Simulation summary

Task: estimate the HSE06 hybrid DFT result for the Sb hop via Si2+–O–Si4+ (Si(111)/SiO2 interface, model A, crossing 5, θ(Si–O–Si) = 130°, ε = -1.2%).
Answer: formation energy relative to the atom in crystalline Si 2.65 eV, energy change in the hop -0.140 eV and migration barrier 0.48 eV

Task: estimate the r2SCAN (CP2K, on a learned potential's structure, mesh ang: 28, transmission mesh ang: 130) result for a Σ9(114) GB in Mo (model 2).
Answer: specific resistance 0.951 fΩ m²

Task: estimate the HSE06 with spin–orbit coupling result for B for Ge in plane 5 (site 3, with 1 Ge and 3 Si as neighbours) at a contact of amorphous Ti0.50(Si,Ge)0.50 on Si0.5Ge0.5, sample 4.
Answer: segregation energy from the bulk -0.47 eV and shift of the electron barrier 0.800 eV

Q: What does r2SCAN (VASP, relaxed, arrangements: 3) give for Si hopping along O-Si⁴⁺-O in amorphous SiO2, model E (around 32: Si-O-Si 120° and 133°) at +1.5% strain?
A: The energy change in the hop is 0.530 eV.

Task: estimate the r2SCAN meta-GGA result for the W Σ9(114) GB (model 2) with one interstitial Cl atom at position 2 and one substitutional Cl atom at the large-volume site.
Answer: segregation energy per defect -2.87 eV, boundary energy 0.9 J/m², excess volume 1.02 Å and specific resistance 1.650 fΩ m²

Task: estimate the CCSD(T) at the basis limit result for the reaction of HF with the F2Si unit of an F-terminated Si3O3 ring.
Answer: reaction energy -0.524 eV

Q: What does HSE06 (VASP, unrelaxed) give for the arsenic dopant replacing germanium at site 3 of atomic plane 4 (coordinated by 1 Ge and 3 Si) at the interface between Si0.5Ge0.5 and amorphous Ti0.50(Si,Ge)0.50, sample 6?
A: The segregation energy from the bulk is -0.48 eV and the shift of the electron barrier is -0.760 eV.

Q: What does a tunnelling model on HSE06 with spin–orbit coupling give for Sb for Ge in plane 5 (site 3, with 2 Ge and 2 Si as neighbours) at a contact of amorphous Ti0.50(Si,Ge)0.50 on Si0.5Ge0.5, sample 22?
A: The log10 of the contact resistivity in Ω cm² is -9.49.

Task: estimate the r2SCAN meta-GGA result for a Σ11(113) Mo GB with S inserted interstitially at position 1.
Answer: excess volume 0.631 Å and specific resistance 1.132 fΩ m²

Q: What does HSE06 (CP2K, on relaxed structures, basis: DZVP, mesh: 1) give for B migrating along the Si⁴⁺-O-Si⁴⁺ bridge in amorphous SiO2 (model G, site 1, Si-O-Si bond angle 117°)?
A: The migration barrier is 1.39 eV.

Q: What does HSE06 with spin–orbit coupling give for As substituting for Si in plane 2 (site 4, 4 Si neighbors) at the a-Mo0.33Si0.67/Si interface, sample 2?
A: The segregation energy from the bulk is -1.09 eV and the shift of the electron barrier is -0.076 eV.

Task: estimate the r2SCAN (VASP, relaxed) result for As for Si in plane 5 (site 1, with 4 Si as neighbours) at a contact of amorphous Ti0.50Si0.50 on Si, sample 11.
Answer: segregation energy from the bulk -0.23 eV, shift of the electron barrier -0.565 eV and volume added by the dopant 2.31 Å³

Q: What does BEEF-vdW (VASP) give for chemisorbed O on 1 ML Pt/Ir(111) after dosing 30 L of O2 at 200 K?
A: The adsorption energy of the last O atoms is -0.55 eV and the mean O adsorption energy is -0.47 eV.

Q: What does HSE06 (VASP, on relaxed structures, cutoff ev: 600, fock grid: Normal, force limit: 0.015, mesh: 3) give for the jump of Pt along the O-Si⁴⁺-O unit around site 18 (Si-O-Si bond angles of 137° and 153°) in Si(110)-SiO2 interface model G at a strain of -0.1%?
A: The energy change in the hop is 1.48 eV.

Task: estimate the the mean of r2SCAN and BEEF-vdW result for oxygen on Zr(0001), after 10 L of O2 at 450 K.
Answer: adsorption energy of the last O atoms -5.84 eV and mean O adsorption energy -5.95 eV

Task: estimate the CCSD(T) (Psi4, basis: cc-pV(T+d)Z) result for the SiH2 insertion step at the H3C–GeH3 bond.
Answer: reaction energy -241.17 kJ/mol